Computed values

Calculations on perovskite CaTiO3 with 1 Sr for Ca and 1 Hf for Ti in 8 formula units (one quasi-random cell, stress-free) with DFT-PBEsol (remark: not checked against measurements; the perovskite cell's tilts and polarity may come from its cation order) yield an energy with respect to 0.875 CaTiO3 + 0.125 SrHfO3 in their perovskite phases of 55.2 meV per formula unit.